First-principles data

SrCaY4O8 (Amm2)
functional: GGA-PBEsol
Hill shear modulus: 50.66 GPa
E_VRH: 134.3 GPa
frequency of the highest optical mode at Γ in the computed cell: 595.9 cm^-1
enthalpy of mixing ΔH_mix from the Cmcm end members SrY2O4 and CaY2O4: 1.376 meV/atom
ν_H: 0.325
longitudinal sound velocity v_l (polycrystalline): 6.195 km/s

Y2HfGa2 (No. 127)
functional: GGA-PBEsol
Hill shear modulus: 53.92 GPa
E_VRH: 133.1 GPa
c11: 146.3 GPa
c12: 54.83 GPa
c13: 56.92 GPa
c33: 124.3 GPa

In2Si2O7 (indium disilicate) (No. 227)
functional: SevenNet-0 (machine-learned potential)
Hill shear modulus: 85.35 GPa
E_VRH: 228.1 GPa
c11: 386.7 GPa
c12: 155.4 GPa
c44: 69.53 GPa
ν_H: 0.337

Ag2GeTe3 (No. 9)
functional: GGA-PBEsol
Hill shear modulus: 14.23 GPa
E_VRH: 38.61 GPa
ν_H: 0.357
longitudinal sound velocity v_l (polycrystalline): 3.227 km/s
aggregate shear-wave velocity V_S: 1.522 km/s
Debye temperature from elastic constants: 163.7 K